DFT results

Calculations on the etch step (*O)3Si(OH) + HF(g) + NH3(g) → (*O)2SiF(OH) + *OH + NH3(g) (HF breaking the Si-O back bond, with NH3 as the proton's relay) on α-quartz SiO2(10-10) with 7.6 vicinal silanols per nm² (1.31 nm² cell) with rev-vdW-DF2//r²SCAN+rVV10 (remark: r2SCAN+rVV10 missed its lab check on barriers; a higher saddle may lie on the way; a proton is already shared or passed in the adsorbed state) yield a reaction barrier measured from the adsorbed initial state of 1.89 eV.